DFT results

We ran DD-r²SCAN on a substitutional tungsten impurity at the hafnium site in monoclinic HfO2 [No. 14] (M_tot = 2 μ_B at q = -2, M_tot = 1 μ_B at q = -3, metastable state at q = -2) (remark: one charge is never the lowest (negative U); the same atoms are lower as another defect) and found that its (2−/3−) defect level above the top of the valence band is 5.83 eV and its (2−/3−) defect level below the bottom of the conduction band is 0.75 eV. We ran a collision-limit estimate on ωB97M-V//PBE0-D3(BJ) on the gas-phase reaction GaH2 → GaH + H (remark: not checked against measurements) and found that its log₁₀ of the upper-bound high-pressure-limit rate coefficient in s⁻¹ at 200 °C is -2.8, its log₁₀ of the upper-bound high-pressure-limit rate coefficient in s⁻¹ at 300 °C is 0.4 and its log₁₀ of the upper-bound high-pressure-limit rate coefficient in s⁻¹ at 400 °C is 2.6.